At the r2SCAN level, nickel cobalt oxide (NiCoO2) (C2/m) shows a formation energy of -1.08 eV per atom.
According to r2SCAN, yttrium iridium oxide (YIrO5) (C2/c) has a formation energy of -1.68 eV per atom.
At the r2SCAN level, Mn4GeBi (P4/nmm) shows a formation energy of -0.04 eV per atom.
At the r2SCAN level, Ca2PI (R-3m) shows a formation energy of -1.64 eV per atom.
According to r2SCAN+rVV10, arsenopyrite-type RuSbTe (P21/c) has a formation energy of -0.37 eV per atom.
At the rev-vdW-DF2 level, Y2CI2 (P-3m1) shows a formation energy of -1.07 eV per atom.
At the r2SCAN level, Cu4Ge3O8(AsO4) (Pmm2) shows a formation energy of -1.25 eV per atom.
According to LDA, intermetallic Th2Pd2Sn (P4/mbm) has a formation energy of -0.88 eV per atom.
According to HSE06+D3, thallium dysprosium selenide (TlDySe2) (R-3m) has a formation energy of -1.57 eV per atom.
According to r2SCAN+rVV10, Cs2AgI3 (Pnma) has a formation energy of -1.30 eV per atom.
At the HSE06 level, lanthanum nickel oxide (LaNiO3) (P21/m) shows a formation energy of -2.35 eV per atom.
At the r2SCAN level, tantalum vanadium oxide (TaVO5) (Cmcm) shows a formation energy of -2.83 eV per atom.
At the r2SCAN level, magnesium manganese selenide (Mg15MnSe16) (Im-3m) shows a formation energy of -1.43 eV per atom.
At the HSE06 level, zinc palladium oxide (Zn10PdO12) (C2/m) shows a formation energy of -1.27 eV per atom.
At the r2SCAN+rVV10 level, SnGe4O(AsO4)6 (R-3) shows a formation energy of -1.52 eV per atom.
According to r2SCAN, titanium nickel silicide (TiNi2Si2) (I4/mmm) has a formation energy of -0.65 eV per atom.